DFT results

When a surface W atom (bonded to 10 W, and to O of the adsorbate; 0.1 Å above the adsorbate-free surface's top heavy atom; one of 2 alike) beside intact adsorbed butanal on W(110) (clean surface) (adsorbate coverage of 0.88 per nm²) is calculated with RPBE ΔSCF on r2SCAN+rVV10 geometries (remark: its lab check passed, but had no case like this), the W 4f7/2 core-level binding energy (CLBE, Fermi-level reference, aligned to one measured peak) is 31.38 eV and the EB(W 4f7/2) − EB(substrate W 4f7/2) is -0.01 eV.